Computed values

* K5PaSe5 (space group C2/m): r2SCAN+rVV10 m_h* along b 2.6 m₀, hole effective mass m_h* at 26° from the (001) normal 8.7 m₀, effective mass of holes in the [10−1] direction 13 m₀
* CsPbErBr6 (space group P312): r2SCAN+rVV10 m_h* (ab plane) 4.8 m₀, c-axis hole mass m_h,c 11 m₀
* CdFeCl4 (space group I-4): r2SCAN+U+rVV10 m_h* (ab plane) 8.9 m₀, c-axis hole mass m_h,c 33 m₀
* Cs3HgBr5 (space group Pnma): r2SCAN+rVV10 c-axis hole mass m_h,c 3.8 m₀, hole effective mass along the a axis 11 m₀, m_h* along b 16 m₀
* TlPuO2(CO3) (space group P63/mmc): r²SCAN m_h* (ab plane) 29 m₀
* NaBeH3 (space group P21/c): r²SCAN m_h* along b 1.1 m₀, hole effective mass at 10 degrees from the direction perpendicular to the bc plane 2.6 m₀, hole band mass in a direction inclined at 10° to [001] 10 m₀
* MgTa2Rh3Sb3 (space group Cc): r²SCAN hole band mass in a direction inclined at 2° to [001] 0.70 m₀, m_h* along b 3.1 m₀, hole effective mass at 2 degrees from the direction perpendicular to the bc plane 9.3 m₀
* NiPS3 (space group R-3): r2SCAN+rVV10 m_h* (ab plane) 1.7 m₀, c-axis hole mass m_h,c 3.3 m₀
* Rb2Sc2PaSe6 (space group C2/m): r2SCAN+rVV10 effective mass of holes at 2° to the a-axis 40 m₀
* MnCr2Se3S (space group Cm): r²SCAN hole effective mass m_h* at 30° from the (001) normal 0.96 m₀, m_h* along b 1.6 m₀, effective mass of holes at an angle of 11° to [10−1] 1.8 m₀
* BaB2S6 (space group Cmce): r²SCAN c-axis hole mass m_h,c 0.73 m₀, hole effective mass along the a axis 0.85 m₀, m_h* along b 1.9 m₀
* KGd2CuSe4 (space group Cmcm): r2SCAN+rVV10 hole effective mass along the a axis 0.37 m₀, c-axis hole mass m_h,c 1.4 m₀, m_h* along b 3.8 m₀
* Cs2PdF5 (space group P4/mmm): r²SCAN c-axis hole mass m_h,c 0.18 m₀
* α-CrF4 (space group P42/mnm): r2SCAN+U+rVV10 c-axis hole mass m_h,c 10 m₀
* LaCuS2 (space group P21/c): r²SCAN hole effective mass m_h* at 30° from the (001) normal 0.31 m₀, effective mass of holes at 30° to the a-axis 1.1 m₀, m_h* along b 2.1 m₀
* ordered KTe0.5S1.5 (space group P21/c): r2SCAN+rVV10 m_h* along b 8.9 m₀, hole effective mass at 2 degrees from the direction perpendicular to the bc plane 16 m₀, hole band mass in a direction inclined at 2° to [001] 27 m₀
* LiTlNpS3 (space group Cmcm): r²SCAN hole effective mass along the a axis 1.3 m₀, c-axis hole mass m_h,c 2.5 m₀
* NaAg2Cl5 (space group Cmcm): r2SCAN+rVV10 c-axis hole mass m_h,c 1.2 m₀, m_h* along b 1.9 m₀, hole effective mass along the a axis 2.9 m₀
* MnP4O12 (space group P21): r2SCAN+U m_h* along b 14 m₀, effective mass of holes at 4° to the a-axis 38 m₀
* FeRuP4 (space group P2/m): r²SCAN hole effective mass m_h* at 18° from the (001) normal 0.59 m₀, effective mass of holes at 18° to the a-axis 0.74 m₀, m_h* along b 1.0 m₀
* orthorhombic GdCrO3: r2SCAN+U hole effective mass along the a axis 3.8 m₀, c-axis hole mass m_h,c 4.1 m₀, m_h* along b 4.3 m₀
* Li3GaGeO5 (space group Pna21): r²SCAN c-axis hole mass m_h,c 8.4 m₀, hole effective mass along the a axis 13 m₀
* LiCuMnO4 (space group Imma): r2SCAN+U m_h* along b 0.92 m₀, c-axis hole mass m_h,c 2.6 m₀, hole effective mass along the a axis 6.3 m₀
* KBr4 (space group P-1): r2SCAN+rVV10 effective mass of holes at an angle of 9° to [01−1] 0.86 m₀, effective mass of holes at an angle of 8° to [1−1−1] 2.9 m₀, hole effective mass at 27 degrees from the direction perpendicular to the bc plane 5.2 m₀